At the PBEsol on r²SCAN+rVV10 geometries level, a free-standing (101) film of 6 cation layers cut from tetragonal (P42/nmc) HfO2 (indexed on a 3.6 × 3.6 × 5.2 Å cell, with 2 H2O taken up on each face, doped with 1 Ti for Hf per 45 Å² cell, dopants in the second cation layer at the face with the lower vacuum level before doping) (remark: not checked against measurements; the doped film is only metastable) shows an energy to dissolve rutile TiO2 in the host and precipitate monoclinic HfO2 of -0.021 eV per Ti.
At the r²SCAN+rVV10 level, an unsupported 6-cation-layer Hf0.5Zr0.5O2 (001) slab cleaved from the monoclinic P21/c phase (Hf and Zr in alternate planes, 2×1 cell, bare, doped with 1 Ti for Hf per 53 Å² cell, dopants in the second cation layer at the face with the lower vacuum level before doping) (remark: not checked against measurements) shows an energy to dissolve rutile TiO2 in the host and precipitate monoclinic HfO2 of 0.151 eV per Ti and a vacuum-level shift on doping at the face where the level was initially higher minus that at the face where it was initially lower of 0.00 eV.